Calculated properties

Task: estimate the r²SCAN result for ScMgGaSn (Pmmm, #47).
Answer: zz component of the Sc electric-field-gradient tensor in its principal axis system 0.46 ×10²¹ V/m², EFG asymmetry parameter η at the Sc site 0.44, Sc quadrupolar coupling magnitude 2.46 MHz, frequency of the uppermost Sc NQR line 0.517 MHz, zz component of the Mg electric-field-gradient tensor in its principal axis system 0.63 ×10²¹ V/m² and EFG asymmetry parameter η at the Mg site 0.15

Q: What does r2SCAN+rVV10 give for RbTlZrTe3 (P21/m, #11)?
A: The zz component of the Rb electric-field-gradient tensor in its principal axis system is 3.19 ×10²¹ V/m², the EFG asymmetry parameter η at the Rb site is 0.70, the Rb quadrupolar coupling magnitude is 10.3 MHz, the frequency of the uppermost Rb NQR line is 5.56 MHz, the zz component of the Tl electric-field-gradient tensor in its principal axis system is -6.64 ×10²¹ V/m² and the EFG asymmetry parameter η at the Tl site is 0.51.

Task: estimate the r2SCAN+rVV10 result for TlAlCl4 (Pnma, #62).
Answer: zz component of the Tl electric-field-gradient tensor in its principal axis system -6.97 ×10²¹ V/m², EFG asymmetry parameter η at the Tl site 0.19, zz component of the Al electric-field-gradient tensor in its principal axis system -0.28 ×10²¹ V/m², EFG asymmetry parameter η at the Al site 0.35, Al quadrupolar coupling magnitude 0.997 MHz and frequency of the uppermost Al NQR line 0.292 MHz

Q: What does r²SCAN give for Sr3Ga2N4 (C2/c, #15)?
A: The zz component of the Ga electric-field-gradient tensor in its principal axis system is 2.68 ×10²¹ V/m², the EFG asymmetry parameter η at the Ga site is 0.61, the Ga quadrupolar coupling magnitude is 11.1 MHz and the frequency of the uppermost Ga NQR line is 5.88 MHz.

Task: estimate the r2SCAN+U result for MgTi3V5O16 (P1, #1).
Answer: zz component of the Mg electric-field-gradient tensor in its principal axis system 0.76 ×10²¹ V/m², EFG asymmetry parameter η at the Mg site 0.31, Mg quadrupolar coupling magnitude 3.66 MHz and frequency of the uppermost Mg NQR line 1.08 MHz

Q: What does r²SCAN give for YSc2In (P4/mmm, #123)?
A: The zz component of the Y electric-field-gradient tensor in its principal axis system is 0.66 ×10²¹ V/m², the EFG asymmetry parameter η at the Y site is 0.00, the zz component of the Sc electric-field-gradient tensor in its principal axis system is -1.52 ×10²¹ V/m², the EFG asymmetry parameter η at the Sc site is 0.36, the Sc quadrupolar coupling magnitude is 8.08 MHz and the frequency of the uppermost Sc NQR line is 1.71 MHz.

Q: What does r²SCAN give for Sc5As4P (I4/m)?
A: The zz component of the As electric-field-gradient tensor in its principal axis system is 0.47 ×10²¹ V/m², the EFG asymmetry parameter η at the As site is 0.13, the As quadrupolar coupling magnitude is 3.50 MHz, the frequency of the uppermost As NQR line is 1.75 MHz, the zz component of the P electric-field-gradient tensor in its principal axis system is 0.50 ×10²¹ V/m² and the EFG asymmetry parameter η at the P site is 0.00.

Task: estimate the r²SCAN result for TiTa14Nb (Cmmm, #65).
Answer: zz component of the Ti electric-field-gradient tensor in its principal axis system 0.42 ×10²¹ V/m², EFG asymmetry parameter η at the Ti site 0.02, Ti quadrupolar coupling magnitude 2.51 MHz, frequency of the uppermost Ti NQR line 0.538 MHz, zz component of the Nb electric-field-gradient tensor in its principal axis system 1.13 ×10²¹ V/m² and EFG asymmetry parameter η at the Nb site 0.81

Task: estimate the r²SCAN result for AgAuO2 (P21/c, #14).
Answer: zz component of the Ag electric-field-gradient tensor in its principal axis system -17.8 ×10²¹ V/m², EFG asymmetry parameter η at the Ag site 0.52, zz component of the O electric-field-gradient tensor in its principal axis system -13.0 ×10²¹ V/m², EFG asymmetry parameter η at the O site 0.49, O quadrupolar coupling magnitude 8.03 MHz and frequency of the uppermost O NQR line 2.31 MHz

Task: estimate the r²SCAN result for Y3Ga3Ge2 (Cmcm, #63).
Answer: zz component of the Ge electric-field-gradient tensor in its principal axis system -7.53 ×10²¹ V/m², EFG asymmetry parameter η at the Ge site 0.62, Ge quadrupolar coupling magnitude 35.7 MHz and frequency of the uppermost Ge NQR line 5.76 MHz

Task: estimate the r²SCAN result for ScMnGa2 (Cmcm, #63).
Answer: zz component of the Sc electric-field-gradient tensor in its principal axis system 0.31 ×10²¹ V/m², EFG asymmetry parameter η at the Sc site 0.16, Sc quadrupolar coupling magnitude 1.64 MHz, frequency of the uppermost Sc NQR line 0.350 MHz, zz component of the Mn electric-field-gradient tensor in its principal axis system -2.24 ×10²¹ V/m² and EFG asymmetry parameter η at the Mn site 0.91

Q: What does r²SCAN give for TbRe2SiC (Cmcm, #63)?
A: The zz component of the Re electric-field-gradient tensor in its principal axis system is 15.9 ×10²¹ V/m², the EFG asymmetry parameter η at the Re site is 0.70, the Re quadrupolar coupling magnitude is 745 MHz, the frequency of the uppermost Re NQR line is 207 MHz, the zz component of the Si electric-field-gradient tensor in its principal axis system is 1.75 ×10²¹ V/m² and the EFG asymmetry parameter η at the Si site is 0.40.

Task: estimate the r²SCAN result for CaRhIrP2 (P3221, #154).
Answer: zz component of the Ca electric-field-gradient tensor in its principal axis system -1.43 ×10²¹ V/m², EFG asymmetry parameter η at the Ca site 0.58, Ca quadrupolar coupling magnitude 1.41 MHz, frequency of the uppermost Ca NQR line 0.292 MHz, zz component of the Rh electric-field-gradient tensor in its principal axis system 8.07 ×10²¹ V/m² and EFG asymmetry parameter η at the Rh site 0.06

Task: estimate the r²SCAN result for Pb6(BAs4O16)(AsO4) (P-4, #81).
Answer: zz component of the B electric-field-gradient tensor in its principal axis system 0.00 ×10²¹ V/m²

Q: What does r²SCAN give for AlB12C2 (Cm, #8)?
A: The zz component of the Al electric-field-gradient tensor in its principal axis system is 4.81 ×10²¹ V/m², the EFG asymmetry parameter η at the Al site is 0.34, the Al quadrupolar coupling magnitude is 17.1 MHz and the frequency of the uppermost Al NQR line is 5.00 MHz.

Q: What does r2SCAN+rVV10 give for SrAg2SnSe4 (I222, #23)?
A: The zz component of the Sn electric-field-gradient tensor in its principal axis system is 1.14 ×10²¹ V/m², the EFG asymmetry parameter η at the Sn site is 0.70, the zz component of the Se electric-field-gradient tensor in its principal axis system is 26.0 ×10²¹ V/m² and the EFG asymmetry parameter η at the Se site is 0.65.

Task: estimate the r²SCAN result for LiTa6O15 (Pmc21, #26).
Answer: zz component of the Li electric-field-gradient tensor in its principal axis system 0.18 ×10²¹ V/m², EFG asymmetry parameter η at the Li site 0.73, Li quadrupolar coupling magnitude 0.173 MHz and frequency of the uppermost Li NQR line 0.094 MHz

Task: estimate the r²SCAN result for MgAuGa2 (Cmcm, #63).
Answer: zz component of the Mg electric-field-gradient tensor in its principal axis system 1.88 ×10²¹ V/m², EFG asymmetry parameter η at the Mg site 0.86, Mg quadrupolar coupling magnitude 9.06 MHz, frequency of the uppermost Mg NQR line 2.45 MHz, zz component of the Ga electric-field-gradient tensor in its principal axis system 1.20 ×10²¹ V/m² and EFG asymmetry parameter η at the Ga site 0.52

Task: estimate the r²SCAN result for NaCuCdS2 (P3m1, #156).
Answer: zz component of the Na electric-field-gradient tensor in its principal axis system -0.169 ×10²¹ V/m², EFG asymmetry parameter η at the Na site 0.00, Na quadrupolar coupling magnitude 0.425 MHz, frequency of the uppermost Na NQR line 0.213 MHz, zz component of the Cu electric-field-gradient tensor in its principal axis system 11.8 ×10²¹ V/m² and EFG asymmetry parameter η at the Cu site 0.00

Q: What does r²SCAN give for ScMg5 (Cmmm)?
A: The zz component of the Sc electric-field-gradient tensor in its principal axis system is -1.76 ×10²¹ V/m², the EFG asymmetry parameter η at the Sc site is 0.12, the Sc quadrupolar coupling magnitude is 9.37 MHz and the frequency of the uppermost Sc NQR line is 2.00 MHz.

Task: estimate the r²SCAN result for Hf2FeAl3 (R-3m, #166).
Answer: zz component of the Al electric-field-gradient tensor in its principal axis system -1.47 ×10²¹ V/m², EFG asymmetry parameter η at the Al site 0.28, Al quadrupolar coupling magnitude 5.22 MHz and frequency of the uppermost Al NQR line 1.54 MHz

Q: What does r2SCAN+rVV10 give for LaSiTe3 (P21/c, #14)?
A: The zz component of the La electric-field-gradient tensor in its principal axis system is -5.11 ×10²¹ V/m², the EFG asymmetry parameter η at the La site is 0.90, the La quadrupolar coupling magnitude is 25.5 MHz, the frequency of the uppermost La NQR line is 4.98 MHz, the zz component of the Si electric-field-gradient tensor in its principal axis system is -2.89 ×10²¹ V/m² and the EFG asymmetry parameter η at the Si site is 0.34.

Q: What does r2SCAN+rVV10 give for ZnScTe (R-3m, #166)?
A: The zz component of the Zn electric-field-gradient tensor in its principal axis system is 8.86 ×10²¹ V/m², the EFG asymmetry parameter η at the Zn site is 0.00, the Zn quadrupolar coupling magnitude is 26.1 MHz, the frequency of the uppermost Zn NQR line is 7.84 MHz, the zz component of the Sc electric-field-gradient tensor in its principal axis system is -1.71 ×10²¹ V/m² and the EFG asymmetry parameter η at the Sc site is 0.00.

Task: estimate the r2SCAN+rVV10 result for Sn3P2Se6 (P-3, #147).
Answer: zz component of the P electric-field-gradient tensor in its principal axis system -7.80 ×10²¹ V/m², EFG asymmetry parameter η at the P site 0.00, zz component of the Se electric-field-gradient tensor in its principal axis system 34.0 ×10²¹ V/m² and EFG asymmetry parameter η at the Se site 0.27